Ba4BiAsO in I4mm / r2SCAN+rVV10 / volume: 35 Å³ per atom
ordered Ge0.5Si0.5S2 in I222 / hybrid DFT (HSE06) / calculated band gap: 3.8 eV
YNi4Pt (111) surface in Cmmm / DFT (r2SCAN) / surface energy: 2.1 J/m²
Ga4SnAs2Te in I-42m / r2SCAN+rVV10 / density: 5.41 g/cm³ / energy above competing phases: 60 meV/atom / cohesive energy: 3.28 eV/atom